First-principles data

Si, point defect Ti_i, overall spin moment 2 μB when the defect charge is +2, 3 μB when it is +1
functional: DD-r²SCAN
remark: this level is far from its measurements; such values missed their lab check
vertical PL energy, conduction band electron captured by the defect at q = +2: 1.02 eV
vertical optical transition energy for electron ionization at q = +1: 1.14 eV
vertical photoionization energy for hole emission from charge state +2: 0.12 eV

neutral C atom interacting with a neutral Ru atom in vacuum, lowest unrestricted SCF solution located
functional: scalar-relativistic LDA
remark: unlike r2SCAN's
difference between the numbers of majority- and minority-spin electrons at 0.15 Å: 0.00

bare (0001)-oriented ruthenium surface, surface Ru atom (bonded to 9 Ru, and to C of the adsorbate; level with the adsorbate-free surface's top heavy atom) beside intact adsorbed HfCp2Me2, adsorbed at an areal density of 0.99/nm²
functional: r²SCAN ΔSCF on r²SCAN+rVV10 geometries
remark: its lab check passed, but had no case like this; at best metastable, as a reacted form is lower
EB(Ru 3d5/2) (EF = 0, calibrated to one experimental line): 279.71 eV
Ru 3d5/2 chemical shift referenced to the substrate's own Ru 3d5/2 line: -0.29 eV
Ru 3d5/2 BE shift from the substrate line (initial-state part only): -0.26 eV
final-state contribution to the Ru 3d5/2 core-level shift relative to the substrate peak: -0.03 eV

dissociative ionization of gas-phase GeCl2Br by electron impact to give GeCl2⁺ + Br + 2e⁻
functional: B2GP-PLYP-D3(BJ)//ωB97X-D3(BJ)
remark: not checked against measurements
thermochemical threshold Eth(0 K): 11.48 eV

beta-SiC, point defect Sr_C, in the q = +4 charge state
functional: HSE06 hybrid DFT
remark: from a small supercell, whose images affect the defect strongly
Sr-Si bond length (4 nearest Si atoms): 2.67 Å

Ca3 Pd1 (space group Pnma), r²SCAN geometry, c < a < b setting
functional: HSE06 hybrid DFT
ballistic conductance per unit area across the (111) plane: 0.303 ×10¹⁵ S/m²

a-In-Zn-O (cation ratio In:Zn = 1:1), O atom (neighbours Zn at 1.97 Å (which has 4 O), Zn at 1.99 Å (5 O), In at 2.21 Å (6 O), In at 2.29 Å (6 O); 2.65 Å from the defect) at interstitial H (charge 0; as H on metal; nearest metals Zn at 1.8 Å, Zn at 1.8 Å, Zn at 2.9 Å, Zn at 3.1 Å and In at 3.6 Å)
functional: r2SCAN meta-GGA
remark: a learned potential made the glass; this form is never the stable one in HSE06
integrated s spin density within the atom's PAW sphere: 0.002 electrons
p-orbital spin population in the atom's PAW sphere: 0.069 electrons

amorphous In-Ga-Zn-O (In:Ga:Zn = 1:2:1), O atom (bonded to 1 In, 1 Ga and 2 Zn; 3.93 Å from the defect) at interstitial H (charge -1; as H on metal; nearest metals Ga at 1.7 Å, Zn at 1.7 Å, Ga at 2.5 Å, Zn at 2.7 Å and Ga at 3.0 Å)
functional: LAK on r²SCAN geometries
remark: such values missed their lab check; a learned potential made the glass; usually not the lowest form at this charge; includes a lasting rearrangement of the glass
C_Q(¹⁷O): 2.90 MHz

a 4-layer stack of H-MoTe2 in AbA BcB CbC BcB stacking, sites lettered from the bottom, anions in capitals
functional: rev-vdW-DF2
remark: not checked against measurements
mean electrostatic potential at the atomic positions in layer 2 referenced to that in layer 1 (bottom layer counted first): -45.5 mV
mean electrostatic potential at the atomic positions in layer 3 referenced to that in layer 2 (bottom layer counted first): -1.8 mV
mean electrostatic potential at the atomic positions in layer 4 referenced to that in layer 3 (bottom layer counted first): -9.7 mV

β-Si3N4, point defect Y_Si, charge -2, spin 1/2, about Cs symmetry, nucleus: Si with 4 N at 1.62 to 1.76 Å, 3.07 Å from the atom with the most spin, mean of 2 alike
functional: PBEsol on HSE06 geometries
remark: this charge is never the stable one; the isotropic part lacks core polarization
A_iso(²⁹Si): -60.3 MHz
²⁹Si anisotropic hyperfine parameter b (with A∥ = a + 2b): -2.36 MHz

single Rh atom on unsupported pristine monolayer hexagonal BN at 2% equibiaxial tensile strain, adsorbed state, relaxed
functional: r²SCAN+rVV10
remark: this method missed its lab check
distance of the atom from the monolayer mid-plane: 1.93 Å

gaseous SiMe2(NCO)⁺, singlet, cation of: (isocyanato)dimethylsilicon
functional: ωB97X-D3(BJ)
Si–C distance (center to ligand): 1.818 Å
distance between the silicon and nitrogen atoms: 1.633 Å
C–Si–C angle: 124 degrees
C-Si-N bond angle (min.): 117 degrees
largest carbon–silicon–nitrogen bond angle: 119 degrees

neutral Be atom interacting with a neutral Zn atom in vacuum, lowest unrestricted SCF solution located
functional: scalar-relativistic r²SCAN
mean-square total spin ⟨S²⟩ at a distance of 1.4 Å: 2.02
mean-square total spin ⟨S²⟩ at a distance of 1.5 Å: 2.02
mean-square total spin ⟨S²⟩ at a distance of 1.6 Å: 2.02
mean-square total spin ⟨S²⟩ at a distance of 1.8 Å: 0.34
mean-square total spin ⟨S²⟩ at a distance of 2 Å: 0.30
mean-square total spin ⟨S²⟩ at a distance of 2.2 Å: 0.21

amorphous InGaZnO4 of low density (5.53 g/cm³), O atom (bonded to 1 In, 1 Ga and 1 Zn; 2.99 Å from the defect) at interstitial H (charge -1; as H on metal; nearest metals Zn at 1.7 Å, Zn at 1.7 Å, Ga at 3.3 Å, Zn at 3.5 Å and In at 3.7 Å)
functional: r2SCAN meta-GGA
remark: such values missed their lab check; a learned potential made the glass; usually not the lowest form at this charge
C_Q(¹⁷O): 4.06 MHz
electric field gradient asymmetry parameter: 0.36

amorphous SiO2 with a surface OH concentration of 4.1 per nm², reaction O-H* + (O)2Zr(NMe2)2* → (O)3Zr(NMe2)* + HNMe2 (later ligand exchange; following O-H* + Zr(NMe2)4 → O-Zr(NMe2)3* + HNMe2 and then O-H* + O-Zr(NMe2)3* → (O)2Zr(NMe2)2* + HNMe2; the grafted Zr is bonded to two O of the surface), lateral cell area of 1.45 nm²
functional: RPBE//r²SCAN+rVV10
remark: not checked against measurements; may be largely strain; one patch of a glass that a learned potential made
ΔE_rxn (separated products): -0.17 eV
reaction energy ΔE before by-product desorption, products adsorbed: -0.45 eV
ΔE_des of the gaseous product: 0.28 eV

Al(CH3)2Cl + TaBr5 → Al(CH3)2BrCl + TaBr4 reaction with all species adsorbed on Al-terminated Al3Ta(110)
functional: rev-vdW-DF2
remark: further bonds break past the saddle
Ta–Br distance in the transition state, breaking bond: 3.63 Å
forming Al-Br bond distance at the TS: 2.84 Å
modulus of the imaginary harmonic frequency of the transition structure on a rigid slab: 41 1/cm
net QTAIM charge on the adsorbate in the transition state: -3.02 e
ΔE_ZPE‡ for the forward reaction: 0.01 eV

Co (space group P6_3/mmc), unsupported Ø 0.46 nm nanowire with [2-1-10] axial orientation, made, periodic cell containing 4 atoms
functional: DFT (PBEsol)
mean change in bond length after relaxation, relative to the as-cut structure: -3.6 %
largest center-to-center distance between atoms across the nanowire: 3.2 Å

clean NiAl(110) surface, F atom (bonded to Al of the surface) of reacted SF4 (split into S (on Al and Ni), 2 × F (on Al and Ni) and 2 × F (on Al)), adsorbed at an areal density of 1.08/nm²
functional: PBEsol ΔSCF on r²SCAN+rVV10 geometries
remark: its lab check passed, but had no case like this; other products may be lower
EB(F 1s) (EF = 0, calibrated to one experimental line): 684.14 eV

a-In2O3, O atom (neighbours In at 2.06 Å (which has 5 O), In at 2.17 Å (5 O), In at 2.23 Å (5 O), In at 2.45 Å (6 O)), pristine, quenched model 2, 1 eV broadening, energies calibrated against the measured ZnO peak
functional: LAK with a full core hole on r²SCAN geometries
remark: such values missed their lab check; a learned potential made the glass
rising-edge energy at 0.25 Mb in the O K-edge absorption spectrum: 531.30 eV
absorption-weighted mean photon energy ⟨E⟩ at the O K edge from 528 to 548 eV: 538.09 eV
energy position of peak 1 of 3 in the O K-edge X-ray absorption near-edge structure: 533.3 eV
O K-edge XAS peak position (peak 2 of 3): 537.1 eV
energy position of peak 3 of 3 in the O K-edge absorption spectrum: 545.0 eV

F on O's site in amorphous In-Ga-Zn oxide (In:Ga:Zn = 1:3:6)
functional: r2SCAN meta-GGA
remark: a learned potential made the glass; not checked against measurements
standard deviation over sites of the reaction energy for filling the O vacancy from ½F2 (charge 0 when empty, +1 when filled, Fermi level at the CBM): 0.31 eV
standard deviation over sites of the reaction energy for filling the O vacancy from ½F2 (charge +2 when empty, +1 when filled, Fermi level at the CBM): 0.30 eV

the reaction AlH2F* → AlH2* + F* on W(110)
functional: optB88-vdW//rev-vdW-DF2
remark: this method puts whole depositions too far uphill
reaction energy with each species adsorbed separately: 0.97 eV

amorphous In-Ga-Zn-O (In:Ga:Zn = 2:1:3), In atom (neighbours O at 2.08, 2.08, 2.12, 2.15 and 2.33 Å; nearest metal Ga at 3.00 Å; 4.99 Å from the defect) at an O vacancy (charge +1; the missing O was bonded to 1 In and 2 Zn; nearest metals Zn at 1.5 Å, In at 2.0 Å, Zn at 2.6 Å, Zn at 3.3 Å and Zn at 3.4 Å)
functional: HSE06 on r²SCAN geometries
remark: not checked against measurements; a learned potential made the glass; it may ionize in a larger cell; this method's Ga and In couplings were 30 to 70% too small in two measured radicals; the isotropic part lacks core polarization; this form is never the stable one in HSE06
isotropic ¹¹⁵In HFCC: 92.0 MHz
principal ¹¹⁵In hyperfine coupling constant of least magnitude: 90.0 MHz
principal hyperfine parameter Aii of ¹¹⁵In (second largest in magnitude): 90.0 MHz
largest-magnitude principal value of the ¹¹⁵In hyperfine tensor: 97.0 MHz

the (109)[010] symmetric tilt grain boundary in C11b WSi2
functional: RPBE
remark: not checked against measurements
σGB (grain boundary energy): 1.859 J m-2

gaseous Ru(PF3)2, name: bis(trifluorophosphine)ruthenium
functional: B2GP-PLYP-D3(BJ)//ωB97X-D3(BJ)
remark: not checked against measurements
anion VDE: 2.99 eV

substitutional nitrogen impurity (N_O) in an amorphous oxide of In and Zn in the atomic ratio 2:1, site-averaged (n = 4), host O bonded to 3 In and 1 Zn before substitution
functional: HSE06 hybrid DFT
remark: a learned potential made the glass; not checked against measurements, and a related check on crystals missed; a single hole may be bound too weakly
effective two-electron correlation energy (U_eff): -0.54 eV

Ni2Al3 (space group P-3m1), Ni vacancy
functional: RPBE
remark: the same calculation in r2SCAN missed its lab check on diffusion in compounds
E_f,eff (300 °C, stoichiometric composition): 0.69 eV

dissociative attachment process e + SiF2I2 → F + SiFI2⁻ in the gas phase
functional: ωB97M-V//ωB97X-D3(BJ)
remark: not checked against measurements
thermochemical threshold Eth(0 K): 3.24 eV

a parallel bilayer of InSe sliding from AbbA BccB to AbbA CaaC stacking, at +2% biaxial strain, sites lettered from the bottom, anions in capitals
functional: optB86b-vdW
remark: the same calculation in r2SCAN+rVV10 missed its lab check; sensitive to the choice of valence shells
shear DW width (FK model): 3.13 nm

TiSi (space group Pnma), (201) surface, outer planes as cut: TiSi/Si/Si/TiSi at depths of 0.0/0.6/0.9/1.5 Å, axes: 6.5 × 3.6 × 5.0 Å
functional: r²SCAN+rVV10//rev-vdW-DF2
remark: not checked against measurements
WF: 4.11 eV

polar o-Hf0.5Zr0.5O2 with 12.5% of the cations replaced by La and 3.12% of the O sites left vacant as compensation, Hf14Zr14La4O62 SQS (one configuration), (001) film, in-plane strain 0% biaxial, single domain, long axis labelled 1, polarization axis labelled 3 with its sense taken from the fluorite parent
functional: r2SCAN meta-GGA
remark: not checked against measurements
elastic stiffness C11: 294 GPa
elastic stiffness C22: 349 GPa
elastic stiffness C33: 367 GPa
elastic stiffness C23: 130 GPa
elastic stiffness C13: 109 GPa
elastic stiffness C12: 120 GPa

clean NiSi(010) surface (indexed in Pnma with b as the shortest axis), N atom (bonded to C and N, and to Si of the surface) of intact adsorbed benzotriazole, adsorbed at an areal density of 0.89/nm²
functional: PBEsol ΔSCF on r²SCAN+rVV10 geometries
remark: not checked against measurements; the thin slab distorts; the surface is metastable, as it has a lower form
core-level N 1s binding-energy shift (relative to N bonded to N and C in gaseous benzotriazole, after adding the adsorbate-free surface's work function): -1.22 eV

wurtzite ZnO with Mg on 33.3% of the cation sites, (0001) film at +2% biaxial strain, one quasi-random Zn32Mg16O48 cell, single domain
functional: r²SCAN+rVV10
remark: not checked against measurements
elastic stiffness C11: 201 GPa
elastic stiffness C12: 116 GPa
elastic stiffness C13: 107 GPa
elastic stiffness C33: 147 GPa
elastic stiffness C44: 49 GPa